DFT results

Formula & Space group & Method & Result \\
\hline
Ga3 In1 Sb4 & P3m1 & PET-MAD-S 1.6 (machine-learned potential) & Voigt–Reuss–Hill shear modulus 27.02 GPa; Young's modulus E in the Hill approximation 67.85 GPa; single-crystal elastic constant C11 85.41 GPa; single-crystal elastic constant C12 29.85 GPa; single-crystal elastic constant C13 21.34 GPa; single-crystal elastic constant C33 100.8 GPa \\
Hf1 Ni1 Ru2 Zr2 & I4mm & SevenNet-l3i5 (machine-learned potential) & Voigt–Reuss–Hill shear modulus 32.50 GPa; Young's modulus E in the Hill approximation 91.76 GPa; maximum zone-centre vibrational frequency of the computational cell 196.9 cm⁻¹; Poisson's ratio (Voigt–Reuss–Hill average) 0.412; polycrystalline longitudinal elastic wave velocity vl 4.659 km s⁻¹; transverse sound velocity vt of the polycrystalline aggregate 1.804 km s⁻¹ \\
Al2 In1 P3 & Pmn2_1 & DFT-PBEsol & Voigt–Reuss–Hill shear modulus 40.81 GPa; Young's modulus E in the Hill approximation 104.5 GPa; Poisson's ratio (Voigt–Reuss–Hill average) 0.281; theoretical Vickers hardness (Hv, empirical model) 6.162 GPa; polycrystalline longitudinal elastic wave velocity vl 6.370 km s⁻¹ \\
Se1 Sn1 Te3 Zn3 & P4/mmm & PET-OMAD-S (machine-learned potential) & Voigt–Reuss–Hill shear modulus 26.49 GPa; Young's modulus E in the Hill approximation 68.34 GPa; single-crystal elastic constant C11 86.29 GPa; single-crystal elastic constant C12 48.49 GPa; single-crystal elastic constant C13 30.17 GPa; single-crystal elastic constant C33 98.27 GPa \\